First-principles data

YbB6 (Pm-3m), (110) surface, 11.6 Å film by DFT (PBEsol) -> vacuum work function 5.21 eV [experimental value: YbB6 (Pm-3m): work function 3.13 eV (Richardson constant 2.5 A/cm2K2)]
BaIrGa2 (P6_3/mmc, no. 194), neutral barium monovacancy, 32-site supercell by optB88-vdW -> DOS near EF (about ±0.4 eV) 0.642 states/eV per atom
Sc2RuNi (110) surface (Fm-3m, no. 225), film 8.9 angstroms in thickness by PET-OMat-S (machine-learned potential) -> surface energy 1.56 J/m²
MnPtS2O8 (C2/m, no. 12) by HSEsol -> calculated energy gap 2.95 eV
Ir2ZnGa (Fm-3m), neutral Ir-on-Zn antisite, 32-atom cell by DFT (PBEsol) -> DOS near EF (about ±0.4 eV) 0.364 states/eV per atom
Sr3Ti2SnO9 (P-3m1, no. 164), neutral antisite tin on the titanium sublattice, 30-atom supercell, referenced to the pure elements by DFT (PBEsol) (remark: doubtful) -> defect formation enthalpy ΔHf 5.03 eV
RuCu6Ni2 (Immm, no. 71) by r2SCAN meta-GGA -> formation enthalpy 0.15 eV per atom
strontium orthosilicate (I4/mmm, no. 139) by AM05 (remark: doubtful) -> directionally averaged hole effective mass (harmonic mean) 1.153 m_0
CaNbRh2 (110) surface (P4/mmm, no. 123), film 11.1 angstroms in thickness by rev-vdW-DF2 -> vacuum work function 3.69 eV
Cs2GeBr6 (Fm-3m, no. 225) by HSE06 hybrid DFT -> calculated energy gap 2.17 eV
Tm2Ni2Al (Immm, no. 71) by r2SCAN meta-GGA -> net magnetization 0.66 μB per atom
L12-ordered CrPt3 by PBEsol+DMFT -> highest long-lived on-site d-electron moment in the paramagnetic (PM) phase 3.361 μB, largest instantaneous d-shell magnetic moment 3.644 μB
TaNb9C5 (P3m1), Si substituting for C (site 5 of 5), 20% Si by HSE06 hybrid DFT -> DOS near EF (about ±0.4 eV) 0.357 states/eV per atom
Rb2CdF2Cl2 (100) surface (I4/mmm, no. 139), film 9.1 angstroms in thickness by HISS -> E_vac − E_VBM 7.63 eV
Hf2Ni12Si7 (P-3), As substituting for Si (6-fold site), 1 in 14 by DFT (PBEsol) -> ΔE_sub 0.54 eV
NaGeP (P6_3mc, no. 186) by DFT-LDA -> calculated minimum vertical band gap 1.258 eV